ScRhGa4 (Cmcm)
functional: r2SCAN
electrons per atom (filled shells, Ga 4p): 2.1
band centre from the Fermi level (filled shells, Ga 4p): -3.74 eV

BaSr2Au9 (R-3m, rhombohedral)
functional: r2SCAN
electrons per atom (filled shells, Ba 5p): 6.0
band centre from the Fermi level (filled shells, Ba 5p): -13.93 eV
electrons per atom (filled shells, Au 5d): 9.8
band centre from the Fermi level (filled shells, Au 5d): -4.57 eV

CsVO2(NO3)2 (P212121, orthorhombic)
functional: r2SCAN
electrons per atom (filled shells, O 2p): 4.5
band centre from the valence band top (filled shells, O 2p): -2.77 eV

KRe4O8F13 (C2, monoclinic)
functional: r2SCAN+rVV10
electrons per atom (filled shells, K 3p): 6.0
band centre from the valence band top (filled shells, K 3p): -9.41 eV
electrons per atom (filled shells, Re 5d): 3.7
band centre from the valence band top (filled shells, Re 5d): -4.65 eV
electrons per atom (filled shells, O 2p): 4.4
band centre from the valence band top (filled shells, O 2p): -2.01 eV

CsTl2AgI4 (Cmcm, orthorhombic)
functional: r2SCAN+rVV10
electrons per atom (filled shells, Cs 5p): 6.0
band centre from the valence band top (filled shells, Cs 5p): -8.16 eV
electrons per atom (filled shells, Tl 6s): 2.0
band centre from the valence band top (filled shells, Tl 6s): -4.20 eV
electrons per atom (filled shells, Tl 6p): 1.0
electrons per atom (filled shells, Ag 4d): 9.9

RaYCuCoO5 (P4/nmm, tetragonal)
functional: r2SCAN+U
electrons per atom (filled shells, O 2p): 5.1
band centre from the valence band top (filled shells, O 2p): -2.50 eV

YNi4B2 (P42/mnm)
functional: r2SCAN
electrons per atom (filled shells, Y 4d): 2.3
band centre from the Fermi level (filled shells, Y 4d): -3.47 eV
electrons per atom (filled shells, Ni 3d): 8.8
band centre from the Fermi level (filled shells, Ni 3d): -2.29 eV
electrons per atom (filled shells, B 2p): 2.7
band centre from the Fermi level (filled shells, B 2p): -3.76 eV

Rb2AgInBr6 (P21/c, monoclinic)
functional: r2SCAN+rVV10
electrons per atom (filled shells, Rb 4p): 6.0
band centre from the valence band top (filled shells, Rb 4p): -9.63 eV
electrons per atom (filled shells, Ag 4d): 9.9
band centre from the valence band top (filled shells, Ag 4d): -2.24 eV
electrons per atom (filled shells, In 5s): 0.9
band centre from the valence band top (filled shells, In 5s): -6.12 eV

Sc2Ti2Ge2C (I4/mmm)
functional: r2SCAN
electrons per atom (filled shells, Sc 3d): 1.8
band centre from the Fermi level (filled shells, Sc 3d): -2.23 eV
electrons per atom (filled shells, Ti 3d): 2.8
band centre from the Fermi level (filled shells, Ti 3d): -2.62 eV
electrons per atom (filled shells, Ge 4s): 1.4
band centre from the Fermi level (filled shells, Ge 4s): -8.95 eV

Fr2(O2)F6 (P1, triclinic)
functional: r2SCAN
electrons per atom (filled shells, O 2p): 3.4
band centre from the valence band top (filled shells, O 2p): -6.82 eV
electrons per atom (filled shells, F 2p): 5.4
band centre from the valence band top (filled shells, F 2p): -1.60 eV

C16H26Cl4N2O8Pt (P-1, triclinic)
functional: r2SCAN+rVV10
electrons per atom (filled shells, C 2p): 2.6
band centre from the valence band top (filled shells, C 2p): -5.96 eV
electrons per atom (filled shells, O 2p): 4.5
band centre from the valence band top (filled shells, O 2p): -4.53 eV
electrons per atom (filled shells, Cl 3p): 5.5
band centre from the valence band top (filled shells, Cl 3p): -2.52 eV

In2GaI5 (Cm, monoclinic)
functional: r2SCAN+rVV10
electrons per atom (filled shells, In 5s): 1.9
band centre from the valence band top (filled shells, In 5s): -2.80 eV
electrons per atom (filled shells, In 5p): 0.9
electrons per atom (filled shells, Ga 4s): 1.1
band centre from the valence band top (filled shells, Ga 4s): -7.66 eV
electrons per atom (filled shells, Ga 4p): 1.8

ZrF4 (I41/amd)
functional: r2SCAN
electrons per atom (filled shells, Zr 4d): 1.4
band centre from the valence band top (filled shells, Zr 4d): -3.11 eV
electrons per atom (filled shells, F 2p): 5.5
band centre from the valence band top (filled shells, F 2p): -1.86 eV

Ag3NbI2F6 (C2/m, monoclinic)
functional: r2SCAN
electrons per atom (filled shells, Ag 4d): 9.9
band centre from the valence band top (filled shells, Ag 4d): -2.38 eV
electrons per atom (filled shells, Nb 4d): 2.2
band centre from the valence band top (filled shells, Nb 4d): -6.30 eV
electrons per atom (filled shells, I 5p): 5.3
band centre from the valence band top (filled shells, I 5p): -2.15 eV

PaO2I (Cmcm, orthorhombic)
functional: r2SCAN+rVV10
electrons per atom (filled shells, Pa 6d): 1.7
band centre from the valence band top (filled shells, Pa 6d): -4.33 eV
electrons per atom (filled shells, Pa 5f): 1.5
band centre from the valence band top (filled shells, Pa 5f): -3.07 eV
electrons per atom (filled shells, O 2p): 4.5
band centre from the valence band top (filled shells, O 2p): -3.78 eV

La3Mg2Ga9 (Immm, orthorhombic)
functional: r2SCAN
electrons per atom (filled shells, La 5d): 2.3
band centre from the Fermi level (filled shells, La 5d): -2.38 eV
electrons per atom (filled shells, La 4f): 0.2
band centre from the Fermi level (filled shells, La 4f): -1.63 eV
electrons per atom (filled shells, Ga 4s): 1.1
band centre from the Fermi level (filled shells, Ga 4s): -6.56 eV